DFT results

crystal, symmetry, system, experiment, functional, remark, result
BiIn₂Sr₂, #65, -, -, DFT-PBEsol, -, enthalpy of formation -0.56 eV atom⁻¹
GePtW, #62, -, -, DFT (r2SCAN), doubtful: the cell's symmetry or starting geometry may have kept it from a lower structure, cell volume per atom 15.2 Å³ per atom
AsLiNi, #216, -, -, hybrid DFT (HSE06), -, mean density of states in a window of roughly ±0.2 eV centred on E_F 0.412 states/eV per atom; ⟨v_F⟩ 9.074 10⁵ m/s
titanium diboride, #166, -, "TiB2 (P6/mmm): formation enthalpy = -323.8 kJ/mol, or -1.119 eV/atom (298 K)", optB88-vdW, doubtful: it includes the strain energy of another functional's geometry, enthalpy of formation -0.71 eV atom⁻¹
BaCd₃O₆Sr₂, #5, -, -, r²SCAN+rVV10, -, electron band mass 0.38 m_0
Ga₃In₂N₄Sb, #160, -, -, SCAN, -, mean density of states in a window of roughly ±0.2 eV centred on E_F 0.109 states/eV per atom
Cu₂Rh₂Zn, #166, -, -, DFT (r2SCAN), -, cell volume per atom 12.9 Å³ per atom
thortveitite-type zinc pyrovanadate, -, +5.4% shear strain between [010] and [100], -, hybrid DFT (HSE06), -, calculated bandgap 3.93 eV